formula  case  theory  Bader charge of Ru (ground state) [e]  Bader charge of Ru (with the core hole, counting its charge) [e]
Ru(0001)-(1×1)-H with H in all fcc hollows  surface Ru atom (bonded to H and 12 Ru; 2.1 Å below the adsorbate-free surface's top heavy atom; one of 3 alike) beside intact adsorbed AlH3(NMe3), coverage 0.99 per nm²  r2SCAN on r2SCAN+rVV10 geometries  0.02  -0.28